Calculated properties

Ba(110) on B-ended HfB2(0001) (aluminium diboride structure) by r2SCAN+rVV10 → work of separation (WoS) 3.19 J m-2, work of adhesion (capped at twice the metal surface energy) 0.80 J m-2, wetting angle θ 0 deg, interface distance d_int 2.34 Å
Au(001) in contact with rock salt-structured NbN(001) by r2SCAN+rVV10 → work of separation (WoS) 2.11 J m-2, work of adhesion (capped at twice the metal surface energy) 2.11 J m-2, wetting angle θ 59 deg, interface distance d_int 1.95 Å
cubic ScF3(100) grown on tetragonal Ga2Te5(121) by r2SCAN+rVV10 → work of interfacial separation 0.34 J m-2, smallest cross-interface atomic separation 1.97 Å, interface dipole barrier 0.25 eV
hcp Lu(10-10) grown on rhombohedral IrF3(01-12) by r2SCAN+rVV10 (remark: this method failed a lab check: work of separation) → work of interfacial separation 7.70 J m-2
Pbcn W2C(101) on Cmcm Pd3Te2(010) by r2SCAN+rVV10 → work of interfacial separation 2.91 J m-2, smallest cross-interface atomic separation 2.15 Å, contact potential difference Φ(W2C) − Φ(Pd3Te2) -0.44 eV
C2/m Ta2Te3(20-1) on P-31m SrSb2O6(10-12) by r2SCAN+rVV10 (remark: this method failed a lab check: work of separation) → work of interfacial separation 0.33 J m-2
zinc-blende ZnTe(100) grown on cubic AgSbF6(100) by r2SCAN+rVV10 → work of interfacial separation 0.66 J m-2, smallest cross-interface atomic separation 2.05 Å, interface dipole barrier -0.57 eV
cubic AlSb(110) grown on tetragonal CdSnAs2(110) by r2SCAN+rVV10 → work of separation (WoS) 1.49 J m-2, min. cross-interface atomic distance 2.42 Å, interface dipole potential step -0.01 eV
fluorite-type PrH2(110) grown on rhombohedral LaAlO3(10-14) by r2SCAN+rVV10 (remark: this method failed a lab check: work of separation) → work of interfacial separation 1.72 J m-2
P6/mmm ThIr5(10-10) on P41212 MgAs4(101) by r2SCAN+rVV10 (remark: this method failed a lab check: work of separation) → work of interfacial separation 2.16 J m-2
I4/mmm Hf3Te2(001) on P-3m1 Ag2BaS2(0001) by r2SCAN+rVV10 (remark: this method failed a lab check: work of separation) → work of interfacial separation 0.55 J m-2
Zn(0001) in contact with C40-structured TaSi2(0001) by r2SCAN+rVV10 → work of separation (WoS) 2.26 J m-2, work of adhesion (capped at twice the metal surface energy) 1.15 J m-2, wetting angle θ 0 deg, interface distance d_int 2.09 Å
orthorhombic RuSb2(010) grown on scheelite-type CaZnF4(101) by r2SCAN+rVV10 → work of interfacial separation 0.47 J m-2, smallest cross-interface atomic separation 2.02 Å, interface dipole barrier -0.34 eV
WC-type MoP(0001) grown on pyrite-type PdAs2(111) by r2SCAN+rVV10 → work of interfacial separation 4.33 J m-2, smallest cross-interface atomic separation 2.46 Å, contact potential difference Φ(MoP) − Φ(PdAs2) -0.65 eV
I-42d CuAlSe2(110) on F-43m AlP(110) by r2SCAN+rVV10 → work of separation (WoS) 1.72 J m-2, min. cross-interface atomic distance 2.21 Å, interface dipole potential step -0.01 eV
R-3m PdCoO2(01-15) on P42/mnm IrO2(110) by r2SCAN+rVV10 → work of interfacial separation 2.10 J m-2, smallest cross-interface atomic separation 1.96 Å, contact potential difference Φ(PdCoO2) − Φ(IrO2) -1.79 eV